Simulation summary

1. Cd2HgTe3 (#21), under biaxial strain of +3% in the (001) plane, other dimensions fixed: Stillinger-Weber (force field) energy relative to the unstrained cell 17.08 meV/atom, mean in-plane stress, positive in tension 2.551 GPa
2. monoclinic MnSb2S4, biaxial ε∥ = -0.75%, (001) plane: HSEsol computed band gap 1.6 eV [expt.: unstrained MnSb2S4 (phase not stated): band gap = 1.0 eV (600 to 750 K, thermal gap, electrical conductivity)]
3. Fe3Co2Mn (#164): optB86b-vdW net magnetic moment 2.1 μB per atom
4. ordered Sn0.5Ge0.5 (#13): r2SCAN formation energy 0.3 eV per atom